crystal  space group  method  refractive index along the a axis at 589 nm  refractive index n along [010] at λ = 589 nm  c-axis refractive index at 589 nm
orthorhombic FrLa₂AgS₄  Cmcm, No. 63  r²SCAN+rVV10 shifted to the HSE06 gap  2.50  2.42  2.51